Simulation summary

an O vacancy near the interface of amorphous Al2O3 on β-Ga2O3(-201), 2.6 Å into the amorphous Al2O3 from interface 2, at a site bonded to 3 Al / HSE06 (remark: one site in one model; one charge is only metastable; includes a wider rearrangement of the stack; not converged with the cell's size; a lower structure may be missing; this method missed its lab check; includes rebonding) / vertical level above valence band of β-Ga2O3 (charge +1 to +2) 2.07 eV / relaxation energy after the vertical transition (charge +1 to +2) 2.34 eV / mass-weighted displacement ΔQ between the charge states (+2/+1) 15.4 amu^½ Å